| crystal | symmetry | theory | result |
|---|---|---|---|
| ordered Ge0.2Si0.8 | C2/m | DFT-PBEsol | length of lattice vector a 12.84 Å; lattice parameter b 3.874 Å; unit-cell edge length c 9.483 Å; density ρ 2.993 g/cm³; average nearest-neighbor distance 2.358 Å; β (conventional cell) 119.5 deg |
| GeBiSbTe4 | R-3m | rVV10 | length of lattice vector a 4.396 Å; unit-cell edge length c 83.40 Å; density ρ 6.523 g/cm³; average nearest-neighbor distance 3.071 Å; shortest Te nearest-neighbour distance 3.058 Å; maximum first-shell bond length around tellurium 3.315 Å |